Ti3CN (P3112) by r²SCAN => enthalpy of formation -1.32 eV atom⁻¹